BEEF-vdW gives Mo_Co× in Mo6CoPt (space group P4/mmm, tetragonal) (32-atom cell) a density of states N(E) averaged over approximately EF ± 0.4 eV of 1.004 states/eV per atom, a spin polarization near EF of -6.60 %, a total spin moment ms of the cell of 2.612 Bohr magnetons and a largest on-site spin moment of 0.784 Bohr magnetons. r2SCAN+D3(BJ)-ATM gives Ta5NbC3Se6 (space group Cm, monoclinic) a density of states N(E) averaged over approximately EF ± 0.4 eV of 0.220 states/eV per atom and an alloy formation enthalpy from the R-3m parent compounds Nb2CSe2 and Ta2CSe2 of -1.862 meV/atom. DFT-r2SCAN predicts that Nb2VSi2 (space group P4/mbm, tetragonal) has a density of states N(E) averaged over approximately EF ± 0.4 eV of 0.613 states/eV per atom. r2SCAN+rVV10 predicts that MnRh3Zn4 (space group P4/mmm, tetragonal) has a density of states N(E) averaged over approximately EF ± 0.4 eV of 0.450 states/eV per atom, a spin polarization near EF of -13.32 % and a largest on-site spin moment of 3.927 Bohr magnetons. DFT (LDA) predicts that Rh3NiGa2 (space group P4/mmm, tetragonal) has a density of states N(E) averaged over approximately EF ± 0.4 eV of 0.937 states/eV per atom, a spin polarization near EF of -32.63 % and a largest on-site spin moment of 0.727 Bohr magnetons. DFT-PBEsol predicts that F_N (4-fold site) in SrHf2N3 (space group C2/m, monoclinic) (1 in 15) has a density of states N(E) averaged over approximately EF ± 0.4 eV of 0.263 states/eV per atom. DFT-PBEsol gives In_Ti in NiAs-type TiSe (1 in 18) a density of states N(E) averaged over approximately EF ± 0.4 eV of 0.637 states/eV per atom. BLYP predicts that orthorhombic WP2 has a density of states N(E) averaged over approximately EF ± 0.4 eV of 0.186 states/eV per atom.